Computed values

Q: What does revTPSS give for orthorhombic HZO (space group Cmmm, orthorhombic) (remark: doubtful: it includes the strain energy of another functional's geometry)?
A: The energy relative to the I41/amd structure is 11.68 meV/atom.

Q: What does HSE03 give for CeSn (space group Pm-3m) (remark: doubtful: the cells may be in different spin or electronic states, so their differences needn't come from the stated change)?
A: The energy relative to the I41/amd structure is -286.0 meV/atom.

Task: estimate the LDA (VWN) result for rhombohedral AuAg (space group R-3m, rhombohedral) (remark: doubtful: it includes the strain energy of another functional's geometry).
Answer: energy relative to the I41/amd structure 10.24 meV/atom

Q: What does PET-OMat-S (machine-learned potential) give for monoclinic copper thiochromite (space group C2/m, monoclinic) (remark: not the ground state)?
A: The energy relative to the I41/amd structure is 90.70 meV/atom.